Calculated properties

At the r2SCAN+rVV10 level, monoclinic Cd3Hg3Se2Te3S (Cm, No. 8) shows a formation energy of -0.4 eV per atom.
At the r2SCAN0 level, AlClBr2 (P1) shows a computed band gap of 6.3 eV.
At the SevenNet-0+D3(BJ) (machine-learned potential) level, HgAlAsSe (R3m) shows a shear modulus (Hill average) of 18.27 GPa, a Young's modulus (Hill average) of 49.58 GPa, an elastic constant C11 of 79.52 GPa, an elastic constant C12 of 41.27 GPa, an elastic constant C13 of 43.59 GPa and an elastic constant C33 of 109.0 GPa.
According to HISS, SrSc2O4 (Fd-3m) has a computed band gap of 6.2 eV.
At the r2SCAN+rVV10 level, monoclinic TaSeS (P2/m, No. 10) shows a volume of 21 Å³ per atom.
At the r²SCAN level, InCl (Cmcm) (+1.5% biaxial strain in the (001) plane, other dimensions held) (remark: without LO-TO splitting) shows a highest zone-center phonon of 132 cm⁻¹.
At the mBEEF level, tetragonal HfAg5 (P4/mmm, No. 123) shows a volume of 18 Å³ per atom.
At the r²SCAN level, tetragonal Zn2PBr (I-42d, No. 122) (uniaxial strain ∥ [001]: -1%) shows a lattice constant a of 5.730 Å, a lattice constant c of 11.39 Å, a density of 4.290 g/cm³, a mean distance to the nearest neighbour of 2.385 Å, a shortest distance from P to its first shell of neighbours of 2.272 Å and a longest distance from P to its first shell of neighbours of 2.272 Å.